[HSE06+D3] monoclinic HfS3 [P21/m]: shortest distance from Hf to its first shell of neighbours = 2.569 Å, longest distance from Hf to its first shell of neighbours = 2.696 Å
[DFT (PBEsol)] VIr2Ga [Fm-3m]: formation energy = -0.34 eV/atom